First-principles data

Q: What does r2SCAN+rVV10 with HSE06 band edges give for a CdPSe3/MoTe2 van der Waals heterostructure (remark: this method failed a lab check: barrier for holes)?
A: The hole barrier from the bottom layer into the top layer is 1.15 eV.

Task: estimate the r2SCAN+rVV10 with HSE06 band edges result for a Ca(OH)2/WSe2 van der Waals heterostructure (remark: this method failed a lab check: barrier for holes).
Answer: hole barrier from the bottom layer into the top layer 0.907 eV